The (11-20) surface of rhombohedral SrCoNi2 intermetallic [R-3m, No. 166] (8.0 Å thick film) was studied in r²SCAN, where its work function equals 3.36 eV. The (11-20) surface of rhombohedral LaNiCuGa intermetallic [R3m, No. 160] (8.4 Å thick film) was studied in r2SCAN+rVV10, where its work function equals 3.71 eV. Within PBEsol, the (11-20) surface of hexagonal ordered Hf0.5Zr0.5B2 [P6/mmm, No. 191] (9.4 Å thick film) is found to have a work function of 4.16 eV. Within r2SCAN+rVV10, the (100) surface of HfRuPdGa [I-4m2] (6.3 Å film) is found to have a work function of 4.32 eV. Within PBEsol, a two-dimensional crystal of palladium zirconium tungsten selenide (PdZrWSe6) (remark: doubtful) is found to have a work function of 5.33 eV. Within r²SCAN, the (1 0 0) surface of orthorhombic Ca3Mg2In2 intermetallic [Immm, No. 71] (9.3 Å thick film) is found to have a work function of 2.78 eV. Within PBEsol, the (11-20) surface of hexagonal CsPo [P6_3/mmc, No. 194] (12.4 Å thick film) (remark: doubtful) is found to have a work function of 2.98 eV. The (1 0 0) surface of tetragonal Co8Al intermetallic [I4/mmm, No. 139] (11.1 Å thick film) was studied in PBEsol, where its work function equals 4.50 eV. The (10-11) surface of WB2 [R-3m] (12.3 Å film) was studied in HISS+SOC, where its work function equals 4.66 eV. Within r2SCAN+D3(BJ)-ATM, the (100) surface of SnTe5 [P2/m] (11.0 Å film) is found to have a work function of 5.26 eV. Within HSE06+D3(BJ), a two-dimensional crystal of monoclinic NbWS2Se2 [C2/m, No. 12] (N = 2 layers) is found to have a work function of 5.78 eV. Within optB88-vdW, the (110) surface of CoNiCu [P4mm] (3.5 Å film) is found to have a work function of 4.63 eV. Within vdW-DF2, the (11-20) surface of rhombohedral FeCo2Ni2 intermetallic [R3m, No. 160] (7.4 Å thick film) is found to have a work function of 4.71 eV. Within v2-sregTM, a slab model of the (100) surface of Hf4Fe intermetallic (~12 Å thick) is found to have a work function of 3.72 eV. Within HSE12, a slab model of the (001) surface of Au3Ga2Al intermetallic (thickness ≈ 10 Å, indexed as {001} in the underlying tetragonal cell, Cu substituted for the outermost Au) is found to have a work function of 3.91 eV. The (100) surface of AuGa [Pnma] (9.1 Å film) was studied in PBEsol+D3, where its work function equals 4.37 eV. Within HISS, the (0 1 0) surface of monoclinic calcium silver germanide (CaAgGe2) [P2_1/m, No. 11] (8.5 Å thick film) is found to have a work function of 4.14 eV. Within r2SCAN+D3(BJ)-ATM, the (010) surface of Zr2Ti3Ge4 [P21/c] (6.9 Å film) is found to have a work function of 3.28 eV. The (100) surface of V3Ru5 [Pbam] (13.0 Å film) was studied in HSE12s, where its work function equals 4.10 eV. Within PBEsol, the (0 1 0) surface of orthorhombic ordered Sn1.5Ge2.5C [Imm2, No. 44] (7.7 Å thick film) is found to have a work function of 4.46 eV. The (1 1 0) surface of tetragonal WPd3Cu2 intermetallic [P4/mmm, No. 123] (3.9 Å thick film) was studied in HSE06, where its work function equals 4.67 eV. The (100) surface of CaAuIn [Pnma] (3.6 Å film) was studied in r²SCAN, where its work function equals 2.86 eV. The (11-20) surface of rhombohedral Fe3CoNi intermetallic [R3m, No. 160] (3.7 Å thick film) was studied in r²SCAN (remark: not the ground state), where its work function equals 3.92 eV. The (0 0 1) surface of layered perovskite distrontium ruthenate (6.3 Å thick film) was studied in HSE06, where its work function equals 2.96 eV. The (11-20) surface of trigonal IrCo3Ni2 intermetallic [P3m1, No. 156] (5.1 Å thick film) was studied in HISS, where its work function equals 4.35 eV. The (1 1 0) surface of tetragonal Ti4IrCu intermetallic [P4/mmm, No. 123] (6.4 Å thick film) was studied in r²SCAN, where its work function equals 4.02 eV. The (1 1 0) surface of tetragonal Nb5CrMn4 intermetallic [P4/mmm, No. 123] (8.6 Å thick film) was studied in HSE12 (remark: doubtful), where its work function equals 4.39 eV. The (1 0 0) surface of tetragonal LaNi9In2 intermetallic [P4/mbm, No. 127] (12.3 Å thick film) was studied in PBEsol, where its work function equals 4.65 eV. Within PBEsol, the (1 1 0) surface of monoclinic hafnium selenide (Hf3Se4) [C2/m, No. 12] (13.7 Å thick film) is found to have a work function of 4.14 eV. Within MGGAC, the (110) surface of Hf3P [I-4] (15.0 Å film) is found to have a work function of 3.35 eV. Within r²SCAN, the (001) surface of NbRhAs2 [Pnma] (12.7 Å film) is found to have a work function of 4.58 eV. The (0 0 1) surface of tetragonal yttrium cobalt aluminum germanide (Y2CoAl4Ge2) [I4/mmm, No. 139] (9.7 Å thick film) was studied in LDA, where its work function equals 3.00 eV.